{"formula": "Pd3Hf", "sg": "No. 221", "xc": "GGA-PBEsol", "bulk modulus [GPa]": 207}
{"formula": "MnV2S2Se2", "sg": "No. 12", "case": "two-up, one-down spin sequence", "xc": "r²SCAN", "density of states within about 0.4 eV of the Fermi level [states/eV per atom]": 0.525, "spin polarisation near the Fermi level [%]": 5.17, "largest spin moment on one atom [μB]": 3.506}
{"formula": "Ni3GeSe2", "sg": "No. 194", "case": "using the Ni3GeTe2 cell parameters", "xc": "r2SCAN+D3(BJ)", "mean distance to the nearest neighbour [Å]": 2.359, "mean distance from the Se site to its 4 nearest neighbours [Å]": 2.435}
{"formula": "PbGeIn2F10", "sg": "C2", "xc": "PBEsol+D3(BJ)", "calculated smallest direct gap [eV]": 3.242}
{"formula": "PdAuAgSn2", "sg": "No. 156", "xc": "WC", "density of states within about 0.2 eV of the Fermi level [states/eV per atom]": 0.317}
{"formula": "C4Cl3CoO4Ge", "sg": "R3", "case": "at 1 GPa", "xc": "rVV10", "mean electron mass [m_e]": 2.00}
{"formula": "ZrRuSi", "sg": "No. 189", "xc": "TM", "calculated band gap [eV]": 0.00, "lab value": "band gap = 0 eV (Fe2P type, a metal, no gap)"}
{"formula": "Gd3Si2P4", "sg": "No. 15", "xc": "PBE+U", "volume [Å³/atom]": 21.6}
{"formula": "Hg2Cd3Se4Te", "sg": "No. 44", "case": "(100) in-plane biaxial strain of +1%", "xc": "SCAN", "calculated band gap [eV]": 0.00}
{"formula": "Mg2HgS2Te", "sg": "No. 8", "xc": "PET-MAD-S 1.6 (machine-learned potential)", "remark": "without LO-TO splitting", "top optical phonon [cm-1]": 352}
{"formula": "NbWTa2Te8", "sg": "No. 25", "xc": "vdW-DF-cx", "calculated band gap [eV]": 0.00}
{"formula": "CoPtAs", "sg": "No. 216", "xc": "rSCAN", "density of states within about 0.2 eV of the Fermi level [states/eV per atom]": 0.566, "mean Fermi velocity [10⁵ m/s]": 5.817, "spin polarisation near the Fermi level [%]": 8.33, "largest spin moment on one atom [μB]": 1.142}